Simulation summary

Task: estimate the MACE-MPA-0 (machine-learned potential) result for cubic WRu3 [Pm-3m].
Answer: shear modulus (Hill average) 180.5 GPa, Young's modulus (Hill average) 455.9 GPa, elastic constant C11 507.9 GPa, elastic constant C12 225.9 GPa, elastic constant C44 213.0 GPa and Poisson's ratio (Hill average) 0.263

Task: estimate the GFN1-xTB (tight binding) result for 2H-Si0.5Ge0.5.
Answer: shear modulus (Hill average) 37.86 GPa, Young's modulus (Hill average) 97.34 GPa and energy relative to the R3 structure 13.71 meV/atom

Task: estimate the PET-OMat-S (machine-learned potential) result for rhombohedral ScPt2In3 [R3m].
Answer: shear modulus (Hill average) 23.52 GPa, Young's modulus (Hill average) 64.85 GPa, elastic constant C11 126.0 GPa, elastic constant C12 72.45 GPa, elastic constant C13 72.05 GPa and elastic constant C33 116.8 GPa

Task: estimate the SevenNet-0 (machine-learned potential) result for monoclinic Pd2PtNiSi4 [Pm].
Answer: shear modulus (Hill average) 32.61 GPa, Young's modulus (Hill average) 91.04 GPa, Poisson's ratio (Hill average) 0.396, longitudinal speed of sound in a polycrystal 4.768 km/s, transverse speed of sound in a polycrystal 1.981 km/s and elastic Debye temperature 273.9 K